DFT results

When Ti-doped Ge (Fd-3m, 3.4×10²⁰ cm⁻³, 0.781 at.% substitutional Ti) (periodic dopants in charge state q = 0, undoped lattice parameters from r2SCAN, w/o SOC, CB edge taken as Ec(L)) is calculated with HSE06 on r2SCAN geometries (remark: not checked against measurements), the Γ-valley energy relative to the conduction band minimum in the undoped host is -0.041 eV, the change with doping in the energy of the zone-centre valley relative to the conduction band edge is 0.008 eV, the Ec(0.81 ΓX) − E_CBM in the undoped host is 0.322 eV and the change with doping in the height above the conduction band edge of the valley lying 0.81 of the way from Γ to X is -0.180 eV.

When Cd-doped GaAlAs₂ (P-4m2, 6.25% of Al sites substituted, 6.8×10²⁰ cm⁻³) (ordered alloy, periodically repeated neutral dopants, lattice constants fixed at the undoped r2SCAN values, no SOC) is calculated with HSE06 on r2SCAN geometries (remark: not checked against measurements), the Γ-valley energy relative to the conduction band minimum in the undoped host is 0.051 eV, the change with doping in the energy of the zone-centre valley relative to the conduction band edge is -0.008 eV, the energy of the conduction-band valley at fractional position 0.94 along the Γ→M line relative to the conduction-band minimum, undoped host is 0.254 eV and the Δ(E_valley − E_CBM) on doping for the conduction valley at fraction 0.94 from Γ toward M is 0.036 eV.